DFT results

transformation of H₂O plus Ge(OH)₂(GeH₃)(OGeH₃) into GeH₃(OH) plus Ge(OH)₃(GeH₃) under aqueous conditions, undissociated molecules at 1 mol/L in pure water, no explicit solvent; LC-ωPBE-D3(BJ)/SMD//B3LYP-D4 (remark: checked against only a few measurements); ΔG at 25 °C -2.3 kJ mol⁻¹